Computed values

[HISS+SOC] Rb5InC2O6F2 in Pm: CBM effective mass = 1.08 mₑ
[r2SCAN+D3(BJ)-ATM] Hf2Pt2GeSn in R3m: CBM effective mass = 0.86 mₑ